{"compound": "RbCeMnSe₃", "space_group": "Cmcm, No. 63", "method": "r2SCAN+rVV10 shifted to the HSE06 gap", "refractive index at long wavelengths": 2.11, "electronic permittivity": 4.44, "refractive index at 589 nm": 2.18, "birefringence at long wavelengths": 0.143, "birefringence at 589 nm": 0.171, "Abbe number": 19}
{"compound": "Pu₂H₄Se", "space_group": "R3̄m, No. 166", "method": "r2SCAN shifted to the HSE06 gap", "refractive index at long wavelengths": 2.62, "electronic permittivity": 6.87, "refractive index at 589 nm": 2.87, "birefringence at long wavelengths": 0.058, "birefringence at 589 nm": 0.167, "onset of direct absorption at 1 per μm [eV]": 2.56}
{"compound": "iron orthotantalate (FeTaO₄)", "space_group": "P2/c, No. 13", "method": "r2SCAN+U shifted to the HSE06 gap", "refractive index at long wavelengths": 2.24, "electronic permittivity": 5.03, "refractive index at 589 nm": 2.33, "birefringence at long wavelengths": 0.092, "birefringence at 589 nm": 0.110, "Abbe number": 19}
{"compound": "SrNi(SeO₄)₂", "space_group": "R3̄, No. 148", "method": "r2SCAN+U shifted to the HSE06 gap", "refractive index at long wavelengths": 1.82, "electronic permittivity": 3.30, "refractive index at 589 nm": 1.84, "birefringence at long wavelengths": 0.054, "birefringence at 589 nm": 0.058, "Abbe number": 47}
{"compound": "CaAsP", "space_group": "C2, No. 5", "method": "r2SCAN shifted to the HSE06 gap", "refractive index at long wavelengths": 3.39, "electronic permittivity": 11.5, "refractive index at 589 nm": 3.89, "birefringence at long wavelengths": 0.588, "birefringence at 589 nm": 0.508, "onset of direct absorption at 1 per μm [eV]": 1.25}
{"compound": "LiHfO(PO₄)", "space_group": "C2/c, No. 15", "method": "r2SCAN shifted to the HSE06 gap", "refractive index at long wavelengths": 1.71, "electronic permittivity": 2.91, "refractive index at 589 nm": 1.72, "birefringence at long wavelengths": 0.108, "birefringence at 589 nm": 0.116, "Abbe number": 57}
{"compound": "CaCrH₅", "space_group": "Pnma, No. 62", "method": "r2SCAN shifted to the HSE06 gap", "refractive index at long wavelengths": 2.39, "electronic permittivity": 5.69, "refractive index at 589 nm": 2.75, "birefringence at long wavelengths": 0.028, "birefringence at 589 nm": 0.248, "onset of direct absorption at 1 per μm [eV]": 1.69}
{"compound": "RaVS3", "space_group": "Cmc21", "method": "r2SCAN shifted to the HSE06 gap", "refractive index at long wavelengths": 2.63, "electronic permittivity": 6.92, "refractive index at 589 nm": 3.25, "birefringence at long wavelengths": 0.259, "birefringence at 589 nm": 0.700, "onset of direct absorption at 1 per μm [eV]": 2.00}
{"compound": "Ba3U4O12", "space_group": "C2/m", "method": "r2SCAN+U shifted to the HSE06 gap", "refractive index at long wavelengths": 2.06, "electronic permittivity": 4.25, "refractive index at 589 nm": 2.20, "birefringence at long wavelengths": 0.070, "birefringence at 589 nm": 0.206, "onset of direct absorption at 1 per μm [eV]": 2.34}
{"compound": "Ac₂MgMnO₆", "space_group": "Fm3̄m, No. 225", "method": "r2SCAN+U shifted to the HSE06 gap", "refractive index at long wavelengths": 2.16, "electronic permittivity": 4.64, "refractive index at 589 nm": 2.21, "Abbe number": 28, "onset of direct absorption at 1 per μm [eV]": 4.24, "calculated onset above band gap [eV]": 0.35}
{"compound": "Cs2SnAsH", "space_group": "P21/m", "method": "r2SCAN+rVV10 shifted to the HSE06 gap", "refractive index at long wavelengths": 2.50, "electronic permittivity": 6.27, "refractive index at 589 nm": 2.96, "birefringence at long wavelengths": 0.444, "birefringence at 589 nm": 0.848, "onset of direct absorption at 1 per μm [eV]": 1.53}
{"compound": "RbBiZn₂Br₈", "space_group": "R3̄, No. 148", "method": "r2SCAN shifted to the HSE06 gap+SOC", "refractive index at long wavelengths": 2.07, "electronic permittivity": 4.28, "refractive index at 589 nm": 2.21, "birefringence at long wavelengths": 0.013, "birefringence at 589 nm": 0.023, "onset of direct absorption at 1 per μm [eV]": 2.71}